Compound  Space group  Method  Remark  Result
Rb5K2Ag8V5O20  C2  r2SCAN+rVV10  or more  electron effective mass in the heaviest direction 50 mₑ; mh* along the heaviest direction 50 mₑ
Ba4Hf3O9F2  P4/nmm  r2SCAN+rVV10  or more  electron effective mass in the heaviest direction 50 mₑ; mh* along the heaviest direction 50 mₑ
NaTlBi₂Ti₂O₈  P2₁, No. 4  r2SCAN+rVV10  or more  electron effective mass in the heaviest direction 50 mₑ